Calculated properties

HSE06+BSE run on CaZnCdWO6 (space group R3, No. 146) finished: binding energy of the lowest direct exciton = 0.997 eV, energy of the lowest bright exciton = 3.538 eV, onset of strong absorption (10 per μm) = 3.870 eV, reflectance at 589 nm = 14.38 %, refractive index at 589 nm = 2.221
HSE06+BSE run on C5N4 (space group R3c) finished: binding energy of the lowest direct exciton = 3.291 eV, onset of strong absorption (10 per μm) = 5.339 eV, reflectance at 589 nm = 6.237 %, refractive index at 589 nm = 1.666
HSE06+BSE run on Li2SnF6 (lithium hexafluorostannate) (space group P-31m, No. 162) finished: binding energy of the lowest direct exciton = 2.413 eV, energy of the lowest bright exciton = 5.531 eV, refractive index at 589 nm with excitons = 1.535
HSE06+BSE run on Sr2SH2 (space group P-3m1, No. 164), +6.75% shear strain between [1-100] and [0001] finished: binding energy of the lowest direct exciton = 0.673 eV, energy of the lowest bright exciton = 3.254 eV, onset of strong absorption (10 per μm) = 3.195 eV, reflectance at 589 nm = 15.10 %, refractive index at 589 nm = 2.271
HSE06+BSE run on GeBr4 (space group I-42m), at 3 GPa finished: binding energy of the lowest direct exciton = 1.202 eV, energy of the lowest bright exciton = 3.270 eV, refractive index at 589 nm with excitons = 2.145
HSE06+BSE run on CdZrF6 (cadmium hexafluorozirconate) (space group R-3, No. 148) finished: binding energy of the lowest direct exciton = 2.642 eV, energy of the lowest bright exciton = 6.493 eV, refractive index at 589 nm with excitons = 1.525
HSE06+BSE run on NaHfPO5 (space group C2/c, No. 15) finished: binding energy of the lowest direct exciton = 1.591 eV, energy of the lowest bright exciton = 5.104 eV, refractive index at 589 nm with excitons = 1.814
G0W0+BSE run on C8H9NOS (space group P-1, No. 2) finished: binding energy of the lowest direct exciton = 2.058 eV, energy of the lowest bright exciton = 4.873 eV, refractive index at 589 nm with excitons = 1.783